Task: estimate the HSE06 on r²SCAN geometries result for an O atom (bonded to 2 In and 1 Ga; 2.97 Å from the defect) at an O vacancy (charge 0; the missing O was bonded to 2 Ga and 1 Zn; nearest metals Ga at 1.4 Å, Ga at 1.5 Å, Zn at 2.8 Å, In at 2.9 Å and In at 3.4 Å) in glassy InGaZnO4 (remark: such values missed their lab check; a learned potential made the glass; includes a lasting rearrangement of the glass).
Answer: ¹⁷O NMR quadrupolar coupling parameter C_Q 6.07 MHz

Q: What does r²SCAN+rVV10//rev-vdW-DF2 give for the formation of TiI* and HI* from TiI2* and H* on the silicon-terminated TiSi(210) surface (indexed with b < c < a) (remark: the same calculation in rev-vdW-DF2 missed its lab check; no saddle, and the path may rise further)?
A: The activation energy along the proposed path, from separately adsorbed reactants is 2.21 eV.

Task: estimate the transition-state theory on optB88-vdW//r²SCAN+rVV10 result for the reaction ZnEt2 → C4H9Zn* + H* (by C-H scission; ZnEt2 = diethylzinc) at a full inhibitor layer of aniline (bound by aniline → C6H6N* + ½ H2; 2.6 per nm²) on bare Mo(110) (1.54 nm² cell, gas at 10 Pa) (remark: not checked against measurements; its electronic state is in doubt; the inhibitors move aside, over an unknown barrier; with estimated vibrations).
Answer: log10 of the rate constant from the adsorbed state in s⁻¹ at 250 °C -8.1

Task: estimate the r²SCAN+rVV10 result for the reaction [C2H5O]* + Hf(NMe2)4 → NMe2* + [C2H5O]Hf(NMe2)3 (Hf(NMe2)4 = tetrakis(dimethylamido)hafnium) at a full inhibitor layer of ethanol (bound by EtOH + OH* → C2H5O* + H2O; 4.5 per nm²) on monoclinic ZrO2(-111), hydroxylated (4.5 bridging OH per nm²) (1.33 nm² cell) (remark: not checked against measurements; from a constrained structure, not a true saddle).
Answer: transition-state energy relative to the separated reactants 0.62 eV and E_a from the adsorbed state 1.27 eV

Task: estimate the harmonic transition-state theory on RPBE//rev-vdW-DF2 result for the reaction Ru(C2H5)Cp(CO)2* → RuCp(CO)2* + C2H5* on Ru(0001) precovered with 10.1 O per nm² (1.59 nm² cell) (remark: any barrier to entering the layer is left out; may be too fast, as any rise to the separated fragments isn't counted).
Answer: log10(reaction probability per collision from the gas) at 300 °C, site blocking by the layer ignored -22.4

Q: What does LAK on r²SCAN geometries give for an O atom (bonded to 2 In and 2 Zn; to 1 In, 1 Ga and 2 Zn without the defect; 2.52 Å from the defect) at interstitial H (charge -1; as H on metal; nearest metals Ga at 1.5 Å, In at 2.3 Å, Zn at 2.5 Å, Zn at 2.5 Å and Zn at 3.1 Å) in amorphous In-Ga-Zn oxide (In:Ga:Zn = 1:1:4) (remark: such values missed their lab check; a learned potential made the glass; usually not the lowest form at this charge; includes a lasting rearrangement of the glass)?
A: The ¹⁷O NMR quadrupolar coupling parameter C_Q is 1.68 MHz.

Q: What does TASK on r²SCAN geometries give for Si3Ge:Ga (P-4m2, [Ga] = 3.8×10²⁰ cm⁻³, 3.12% of Ge sites) (ordered alloy, periodic array of neutral dopants, at the undoped r2SCAN lattice, no spin-orbit coupling) (remark: the same calculation in HSE06 missed its lab check)?
A: The calculated energy gap change of the dopant-free host with an equal number of holes in a homogeneous neutralizing background is 0.008 eV, the optical mass m_opt with the acceptors replaced by host atoms and jellium at the same hole count is 0.295 mₑ and the ħω_p (unscreened, undoped host with jellium background, equal hole density) is 1.33 eV.

Task: estimate the r²SCAN+rVV10 result for aluminum–gadolinium co-doped tetragonal Hf0.5Zr0.5O2 (P42/nmc), on 6.25% and 6.25% of cation sites respectively, with 3.12% of O sites vacant as compensation (stress-free, one quasi-random Hf14Zr14Al2Gd2O62 cell) (remark: the tetragonal cell is distorted, and is tetragonal only on average).
Answer: ECN(Gd) 7.1, d_mean(Gd), bond length 2.349 angstrom, ECN(O) 3.3 and d_mean(O), bond length 2.120 angstrom

Task: estimate the binary-encounter-Bethe (BEB) theory on Hartree-Fock orbitals with an ωB97M-V threshold result for gaseous Fe(CO)3(PH3) (name: tricarbonyl(phosphine)iron) (remark: not checked against measurements; Hartree-Fock's electronic state may differ from DFT's; a ground state's spin is unsure).
Answer: total cross section for ionization by electron impact at 8 eV 0.0806 Å², total cross section for ionization by electron impact at 10 eV 0.282 Å², total cross section for ionization by electron impact at 12 eV 0.609 Å², total cross section for ionization by electron impact at 15 eV 1.33 Å², total cross section for ionization by electron impact at 20 eV 3.67 Å² and total cross section for ionization by electron impact at 30 eV 8.36 Å²

Task: estimate the r²SCAN+rVV10 result for Hf0.5Zr0.5O2:Y,Ge (P21/c monoclinic), Y on 6.25% and Ge on 3.12% of cation sites, compensating vacancies on 1.56% of O sites (stress-free, one quasi-random Zr15Hf14Y2GeO63 cell).
Answer: mass density ρ 7.596 g cm⁻³ and effective frequency of the polar lattice vibrations 342 cm⁻¹

Task: estimate the transition-state theory on rev-vdW-DF2//r²SCAN+rVV10 result for imidazole adsorbed on amorphous Al2O3 with 7.2×10¹⁴ OH/cm² (1.11 nm² cell) (remark: not checked against measurements; one patch of a glass that a learned potential made; the slab has a lower form).
Answer: activation energy for molecular desorption from the Arrhenius equation at 250 °C 1.32 eV, log10 of the molecular desorption rate constant in s⁻¹ at 150 °C 1.5, log10 of the molecular desorption rate constant in s⁻¹ at 250 °C 4.5, log10 of the molecular desorption rate constant in s⁻¹ at 350 °C 6.6 and log10 of the molecular desorption rate constant in s⁻¹ at 450 °C 8.0

Task: estimate the RPBE result for an As dangling bond (backed by one Al, one Ga and one In) near the interface of Al2O3 on As-terminated In0.5Ga0.5As(001) (1.1 Å into the In0.5Ga0.5As from interface 1, the upper As-terminated (001) face of In0.5Ga0.5As against Al2O3, total charge 0, reaction: As-H → bare As + H on a nearby anion) (remark: one path at one site in one model; not checked against measurements).
Answer: barrier for the forward reaction 0.80 eV